Calculated properties

At the r2SCAN+SOC level, the (0001) surface of La2Pd6B [R-3m] (15.4 Å film) shows a work function of 3.82 eV.
According to r2SCAN+SOC, a neutral copper-site vacancy (V_Cu) in tetragonal SrPtCuAs₂ [P4/nmm, no. 129] (30-atom supercell, elemental reference states) (remark: doubtful: it includes the strain energy of another functional's geometry) has a formation energy of 0.30 eV.
At the N12 level, tetragonal Cs₂PtF₄BrCl [I4mm, no. 107] shows a volume of 24.6 Å³/atom.
According to r2SCAN meta-GGA, tetragonal MgCd₅Te₆ [P4̄m2, no. 115] has a lattice constant a of 4.633 Å and a lattice constant c of 19.57 Å.
According to vdW-DF2, hafnium incorporated on the scandium sublattice (Hf_Sc) (next to 2 Cu and 10 Ga) in monoclinic Sc₃Cu₂Ga₉ [C2/m, no. 12] (1 out of 6) (remark: doubtful: it includes the strain energy of another functional's geometry) has a substitution energy of 0.96 eV.
At the HSE06 hybrid DFT level, monoclinic BaCuAgO₂ [C2/c, no. 15] shows a calculated band gap of 3.19 eV.
At the r2SCAN+rVV10 level, a sheet of MnNiS4 [C2/m] (2 layers) shows a cleavage energy of 0.37 J/m2.
At the r2SCAN meta-GGA level, the (110) surface of monoclinic CaGaI₃ [C2/m, no. 12] (6.5 Å slab) shows a calculated smallest direct gap of 3.469 eV.